DFT results

[HSE06 on r²SCAN geometries] a-InGaZnO4 obtained at a quenching rate of 3 K ps⁻¹, O atom (bonded to 1 Ga and 2 Zn at 1.79 to 1.97 Å), melt-quench model no. 4, without defects (remark: such values missed their lab check; a learned potential made the glass): ¹⁷O quadrupole coupling C_Q (eQV_zz/h) = 5.50 MHz
[r2SCAN] non-crystalline In–Ga–Zn oxide with [In]:[Ga]:[Zn] = 1:1:2, O atom (bonded to 2 In and 1 Zn; 2.99 Å from the defect) at interstitial H (charge -1; as H on metal; nearest metals In at 1.8 Å, In at 2.0 Å, In at 2.9 Å, Zn at 3.0 Å and Zn at 3.0 Å) (remark: such values missed their lab check; a learned potential made the glass; usually not the lowest form at this charge; includes a lasting rearrangement of the glass): ¹⁷O quadrupole coupling C_Q (eQV_zz/h) = 5.55 MHz, η_Q = 0.34
[HSE06 on r²SCAN geometries] non-crystalline In–Ga–Zn oxide with [In]:[Ga]:[Zn] = 2:1:1, O atom (bonded to 3 In and 1 Ga at 1.92 to 2.42 Å), melt-quench model no. 2, without defects (remark: such values missed their lab check; a learned potential made the glass): ¹⁷O quadrupole coupling C_Q (eQV_zz/h) = 1.47 MHz
[HSE06 on r²SCAN geometries] amorphous In-Ga-Zn oxide (In:Ga:Zn = 4:2:3), O atom (bonded to 2 In and 2 Ga; to 2 In and 1 Ga without the defect; 3.41 Å from the defect) at an O vacancy (charge 0; the missing O was bonded to 1 In, 1 Ga and 1 Zn; nearest metals Ga at 1.5 Å, In at 1.7 Å, Zn at 2.3 Å, In at 3.2 Å and Zn at 3.4 Å) (remark: such values missed their lab check; a learned potential made the glass): ¹⁷O quadrupole coupling C_Q (eQV_zz/h) = 2.38 MHz
[LAK on r²SCAN geometries] non-crystalline In-Ga oxide of metal composition In:Ga = 1:1, O atom (bonded to 1 In and 2 Ga; 3.98 Å from the defect) at interstitial H (charge +1; as a hydroxyl; nearest metals Ga at 2.4 Å, In at 2.6 Å, In at 2.6 Å, In at 2.9 Å and In at 3.2 Å) (remark: such values missed their lab check; a learned potential made the glass): ¹⁷O quadrupole coupling C_Q (eQV_zz/h) = 5.52 MHz
[LAK on r²SCAN geometries] non-crystalline In–Ga–Zn oxide with [In]:[Ga]:[Zn] = 1:1:4, O atom (bonded to 1 In, 1 Ga and 2 Zn; 2.67 Å from the defect) at interstitial H (charge +1; as a hydroxyl; nearest metals Zn at 2.3 Å, Zn at 2.4 Å, Zn at 2.4 Å, In at 2.5 Å and Zn at 2.6 Å) (remark: such values missed their lab check; a learned potential made the glass; includes a lasting rearrangement of the glass): ¹⁷O quadrupole coupling C_Q (eQV_zz/h) = 1.59 MHz
[LAK on r²SCAN geometries] non-crystalline Ga-Zn oxide of metal composition Ga:Zn = 1:1, O atom (bonded to 3 Ga at 1.89 to 2.03 Å), melt-quench model no. 1, without defects (remark: such values missed their lab check; a learned potential made the glass): ¹⁷O quadrupole coupling C_Q (eQV_zz/h) = 5.75 MHz
[r2SCAN] non-crystalline In–Ga–Zn oxide with [In]:[Ga]:[Zn] = 10:1:1, O atom (bonded to 2 In and 1 Ga; 2.67 Å from the defect) at interstitial H (charge -1; as H on metal; nearest metals In at 1.8 Å, In at 1.9 Å, Ga at 3.1 Å, Ga at 3.3 Å and In at 3.3 Å) (remark: such values missed their lab check; a learned potential made the glass; usually not the lowest form at this charge; includes a lasting rearrangement of the glass): ¹⁷O quadrupole coupling C_Q (eQV_zz/h) = 4.55 MHz, η_Q = 0.21
[HSE06 on r²SCAN geometries] non-crystalline In-Ga oxide of metal composition In:Ga = 1:5, O atom (bonded to 2 In and 2 Ga; to 1 In and 2 Ga without the defect; 3.98 Å from the defect) at an O vacancy holding two H (charge +2; as one H on metal and a hydroxyl; the missing O was bonded to 3 Ga; nearest metals Ga at 2.0 Å, Ga at 2.2 Å, Ga at 2.6 Å, Ga at 3.2 Å and Ga at 3.4 Å) (remark: such values missed their lab check; a learned potential made the glass; the sign means little, as η is near 1): ¹⁷O quadrupole coupling C_Q (eQV_zz/h) = 2.22 MHz
[HSE06 on r²SCAN geometries] non-crystalline In-Ga oxide of metal composition In:Ga = 1:2, O atom (bonded to 2 In and 2 Ga; 3.23 Å from the defect) at an O vacancy (charge 0; the missing O was bonded to 1 In and 3 Ga; nearest metals In at 1.8 Å, Ga at 1.9 Å, Ga at 2.3 Å, Ga at 2.3 Å and Ga at 3.2 Å) (remark: such values missed their lab check; a learned potential made the glass): ¹⁷O quadrupole coupling C_Q (eQV_zz/h) = -2.52 MHz
[HSE06 on r²SCAN geometries] non-crystalline In–Ga–Zn oxide with [In]:[Ga]:[Zn] = 3:1:1, O atom (bonded to 1 In, 1 Ga and 2 Zn; 2.99 Å from the defect) at an O vacancy holding two H (charge 0; as two H on metals; the missing O was bonded to 3 In; nearest metals In at 2.0 Å, In at 2.2 Å, In at 2.5 Å, Zn at 2.6 Å and In at 3.6 Å) (remark: such values missed their lab check; a learned potential made the glass): ¹⁷O quadrupole coupling C_Q (eQV_zz/h) = -3.43 MHz
[LAK on r²SCAN geometries] amorphous In-Zn oxide (In:Zn = 1:1), O atom (bonded to 3 In and 1 Zn; 2.88 Å from the defect) at interstitial H (charge -1; as H on metal; nearest metals In at 1.8 Å, Zn at 2.3 Å, Zn at 2.6 Å, Zn at 2.7 Å and In at 3.2 Å) (remark: such values missed their lab check; a learned potential made the glass; usually not the lowest form at this charge): ¹⁷O quadrupole coupling C_Q (eQV_zz/h) = -2.12 MHz
[r2SCAN] am-Ga2O3, O atom (bonded to 4 Ga; to 3 Ga without the defect; 3.49 Å from the defect) at an O vacancy holding one H (charge -1; as H on metal; the missing O was bonded to 3 Ga; nearest metals Ga at 1.3 Å, Ga at 1.6 Å, Ga at 2.6 Å, Ga at 3.5 Å and Ga at 3.5 Å) (remark: such values missed their lab check; a learned potential made the glass; metals trap two of the electrons, and in HSE06 such forms are almost never as stable as charge +1): ¹⁷O quadrupole coupling C_Q (eQV_zz/h) = 2.61 MHz, η_Q = 0.64
[r2SCAN] amorphous In-Ga-Zn oxide (In:Ga:Zn = 2:2:1), O atom (bonded to 3 In; 2.97 Å from the defect) at interstitial H (charge -1; as a hydroxyl; nearest metals In at 2.6 Å, In at 2.6 Å, In at 2.7 Å, Ga at 2.8 Å and In at 2.8 Å) (remark: such values missed their lab check; a learned potential made the glass; it may ionize in a larger cell; metals trap two of the electrons, and in HSE06 such forms are almost never as stable as charge +1): ¹⁷O quadrupole coupling C_Q (eQV_zz/h) = 4.18 MHz, η_Q = 0.51
[r2SCAN] non-crystalline In–Ga–Zn oxide with [In]:[Ga]:[Zn] = 1:2:1, O atom (bonded to 1 In and 2 Ga at 1.85 to 2.14 Å), melt-quench model no. 1, without defects (remark: such values missed their lab check; a learned potential made the glass): ¹⁷O quadrupole coupling C_Q (eQV_zz/h) = 6.15 MHz, η_Q = 0.36
[LAK on r²SCAN geometries] non-crystalline In-Zn oxide of metal composition In:Zn = 1:3, O atom (bonded to 1 In and 3 Zn at 1.94 to 2.19 Å), melt-quench model no. 3, without defects (remark: such values missed their lab check; a learned potential made the glass; the sign means little, as η is near 1): ¹⁷O quadrupole coupling C_Q (eQV_zz/h) = -1.10 MHz
[r²SCAN with semicore states] non-crystalline Ga-Zn oxide of metal composition Ga:Zn = 1:5, O atom (bonded to 1 Ga and 2 Zn at 1.85 to 1.97 Å), melt-quench model no. 2, without defects (remark: such values missed their lab check; a learned potential made the glass): ¹⁷O quadrupole coupling C_Q (eQV_zz/h) = 6.02 MHz
[HSE06 on r²SCAN geometries] non-crystalline In–Ga–Zn oxide with [In]:[Ga]:[Zn] = 3:1:2, O atom (bonded to 1 In and 2 Zn; 3.43 Å from the defect) at an O vacancy (charge 0; the missing O was bonded to 1 In, 1 Ga and 2 Zn; nearest metals In at 1.4 Å, Zn at 1.8 Å, Zn at 2.6 Å, Ga at 3.0 Å and Ga at 3.6 Å) (remark: such values missed their lab check; a learned potential made the glass): ¹⁷O quadrupole coupling C_Q (eQV_zz/h) = 3.45 MHz
[r2SCAN] amorphous In-Ga-Zn oxide (In:Ga:Zn = 4:1:1), O atom (bonded to 2 Ga and 1 Zn; 2.28 Å from the defect) at an O vacancy (charge +2; the missing O was bonded to 3 In and 1 Ga; nearest metals In at 2.2 Å, Ga at 2.2 Å, In at 2.4 Å, In at 2.7 Å and Zn at 3.0 Å) (remark: such values missed their lab check; a learned potential made the glass; includes a lasting rearrangement of the glass): ¹⁷O quadrupole coupling C_Q (eQV_zz/h) = 4.66 MHz, η_Q = 0.44
[LAK on r²SCAN geometries] amorphous In-Ga-Zn oxide (In:Ga:Zn = 1:3:6), O atom (bonded to 4 Zn; 2.27 Å from the defect) at interstitial H (charge -1; as a hydroxyl; nearest metals Ga at 2.3 Å, Zn at 2.4 Å, Zn at 2.5 Å, Zn at 2.6 Å and Zn at 2.6 Å) (remark: such values missed their lab check; a learned potential made the glass; metals trap two of the electrons, and in HSE06 such forms are almost never as stable as charge +1; includes a lasting rearrangement of the glass): ¹⁷O quadrupole coupling C_Q (eQV_zz/h) = 1.74 MHz
[r²SCAN with semicore states] amorphous In-Ga oxide (In:Ga = 2:1), O atom (bonded to 1 In and 3 Ga at 1.83 to 2.42 Å), defect-free, quenched sample 1 (remark: such values missed their lab check; a learned potential made the glass): ¹⁷O quadrupole coupling C_Q (eQV_zz/h) = -3.34 MHz
[HSE06 on r²SCAN geometries] am-In2O3, O atom (bonded to 3 In at 2.04 to 2.06 Å), melt-quench model no. 3, without defects (remark: such values missed their lab check; a learned potential made the glass): ¹⁷O quadrupole coupling C_Q (eQV_zz/h) = 5.22 MHz
[r2SCAN] amorphous In-Ga-Zn oxide (In:Ga:Zn = 1:3:2), O atom (bonded to 2 Ga and 1 Zn; 3.56 Å from the defect) at an O vacancy holding one H (charge +1; as H on metal; the missing O was bonded to 1 In, 1 Ga and 2 Zn; nearest metals Ga at 1.8 Å, Zn at 1.9 Å, In at 2.4 Å, Zn at 2.6 Å and Ga at 3.6 Å) (remark: such values missed their lab check; a learned potential made the glass): ¹⁷O quadrupole coupling C_Q (eQV_zz/h) = 5.75 MHz, η_Q = 0.68